{"formula": "hexagonal BN", "case": "interstitial manganese atom (Mn_i)", "xc": "r2SCAN+rVV10", "remark": "a lower state may be missing", "Mn site-projected magnetic moment inside the PAW augmentation sphere, defect charge 0 [μ_B]": 3.07, "Mn site-projected magnetic moment inside the PAW augmentation sphere, defect charge -1 [μ_B]": 2.56}